When a C atom (in C12H33N4Ti; bonded to 3 H and N; one of 4 alike) of reacted Ti(NEtMe)4 (turned into C12H33N4Ti (with H from the slab, on O)) on α-cristobalite SiO2(101) surface with 4.9 single silanol groups per nm² (coverage 0.61 per nm²) is calculated with r2SCAN ΔSCF on r2SCAN+rVV10 geometries (remark: its lab check passed, but had no case like this; other products may be lower), the core-level C 1s binding energy (from the vacuum level of the adsorbate-free surface, calibrated to one measured line) is 290.74 eV.
We ran RPBE ΔSCF on r2SCAN+rVV10 geometries on a C atom (bonded to 3 H and Al, and to Ru of the surface; one of 2 alike) of intact adsorbed AlHMe2 on bare Ru(0001) (coverage 0.99 per nm²) (remark: its lab check passed, but had no case like this; at best metastable, as a reacted form is lower) and found that its core-level C 1s binding energy (from the Fermi level, calibrated to one measured line) is 283.39 eV.
We ran PBEsol ΔSCF on r2SCAN+rVV10 geometries on a C atom (bonded to 3 H and Ga; one of 3 alike) of intact adsorbed GaMe3 on OH-terminated amorphous Al2O3 (7.2 OH nm⁻²) (coverage 0.90 per nm²) (remark: its lab check passed, but had no case like this; one small patch, and a learned potential made the glass; the surface is metastable, as it has a lower form; a bond of the surface opens) and found that its core-level C 1s binding energy (from the vacuum level of the adsorbate-free surface, calibrated to one measured line) is 288.23 eV.
We ran r2SCAN ΔSCF on r2SCAN+rVV10 geometries on a C atom (bonded to 2 H and 2 C; one of 2 alike) of intact adsorbed BuOH on OH-terminated amorphous HfO2 (6.7 OH nm⁻²) (coverage 0.84 per nm²) (remark: its lab check passed, but had no case like this; one small patch, and a learned potential made the glass) and found that its core-level C 1s binding energy (from the vacuum level of the adsorbate-free surface, calibrated to one measured line) is 289.62 eV.